Computed values

r2SCAN predicts that BaSrMnZn2As2O2 in I4mm (+0.5% biaxial strain in the (001) plane) has a lattice constant a of 4.201 Å, a lattice constant c of 19.04 Å, a density of 5.856 g/cm³, a mean distance to the nearest neighbour of 2.441 Å, a shortest distance from Sr to its first shell of neighbours of 2.625 Å and a longest distance from Sr to its first shell of neighbours of 2.625 Å.

PBEsol predicts that Pb<sub>2</sub>STe in R3m, #160 ((0001) plane strained biaxially by +0.5%) has a calculated smallest direct gap of 0.455 eV.

RPA@r2SCAN gives Na2O in P-3m1 an energy relative to the R-3m structure of 74.53 meV/atom.

AM05 gives BaSrHgGe in P4/nmm, #129 a density of states within about 0.4 eV of the Fermi level of 0.532 states/eV per atom.